Ti2Pt6CuAg3 (Cm) by rev-vdW-DF2 (remark: doubtful: it includes the strain energy of another functional's geometry) → energy of mixing from TiPt3Ag2 and TiPt3Cu2 in the Cmmm structure 13.59 meV/atom
(100) Zn6Ag3Au2 surface (C2/m), 6.2-Å-thick slab by r2SCAN → surface energy 0.77 J/m2
Zr3NO (R-3) by vdW-DF3-opt1 → density of states within about 0.4 eV of the Fermi level 0.456 states/eV per atom
YCaS2 (P4/mmm) by PBEsol → theoretical band gap 0.00 eV
Sn2AuNi (Pmmn) by PBEsol → bulk modulus 99 GPa
(010) Si3Ge2Sn surface (Cm), d_slab = 4.0 Å, hydrogen termination by PET-OMat-S (machine-learned potential) → surface energy relative to the bulk and H2 molecules 0.154 J/m²
Al6PAs5 (P-4m2) by PBEsol → lattice constant a 3.991 Å, lattice constant c 16.89 Å
Ni8LaCa3 (R3m), neutral vacancy on the Ca sublattice (V(Ca)) (next to 3 Ca, 1 La and 12 Ni), calculated in a cell of 36 atoms by r2SCAN+rVV10 → density of states within about 0.4 eV of the Fermi level 0.785 states/eV per atom